Simulation summary

Task: estimate the GGA-PBEsol result for Lu_{Y} (14-fold site) in Mg3Y4Ir (#123) (1 in 16).
Answer: substitution energy 0.14 eV